Cs3Ce2DyS6 [#12] by r2SCAN+rVV10 → net magnetisation (Dy-4f moments not included) 2 μB per formula unit, μ_0M excluding Dy 4f moments 0.064 T
Rb3CeDy2S6 [C2/m] by r2SCAN+rVV10 → net magnetisation (Dy-4f moments not included) 0.00 μB per formula unit
Rb2GdDyO4 [#164] by r²SCAN → net magnetisation (Dy-4f moments not included) 0.00 μB per formula unit